[DFT-r2SCAN] cubic SrZrO3: mean electron effective mass = 0.51 electron masses
[DFT-PBEsol] BaSrTi2O6 (P4/mmm), 2 + 2 superlattice: mean electron effective mass = 0.56 electron masses
[DFT-PBEsol] MgZnSnSiO6 (R3), 1 + 1 superlattice: mean electron effective mass = 0.30 electron masses
[DFT-PBE] YBiSc2O6 (P-3m1), 1 + 1 superlattice: mean electron effective mass = 0.48 electron masses
[DFT-r2SCAN] GeSiO4 (Pmn21): mean electron effective mass = 0.40 electron masses
[PBE+D3(BJ)] 3R-MoSSe (R3m): mean electron effective mass = 0.59 electron masses
[DFT-PBEsol] InZnSiN3 (Cc): mean electron effective mass = 0.23 electron masses
[DFT-PBEsol] KLaHf2O6 (Pmm2): mean electron effective mass = 0.63 electron masses